Calculated properties

bare RuAl(110), surface Ru atom (bonded to 6 Al and 4 Ru, and to C of the adsorbate; 0.1 Å above the adsorbate-free surface's top heavy atom; one of 2 alike) beside reacted Co(CO)3(NO) (split into C2CoNO3 (on Al and Ru) and CO (on Ru)), coverage 1.00 per nm² by RPBE ΔSCF on r²SCAN+rVV10 geometries (remark: its lab check passed, but had no case like this; other products may be lower) -> Ru 3d5/2 chemical shift referenced to the substrate's own Ru 3d5/2 line 0.36 eV